First-principles data

compound  symmetry  theory  result
KAgY2F8  P21/m  HSE06  calculated least direct gap 5.71 eV; calculated band gap with spin-orbit coupling 5.52 eV
rhombohedral Pb2TeI2  #166  HSE06+D3  net moment 0.00 μB/atom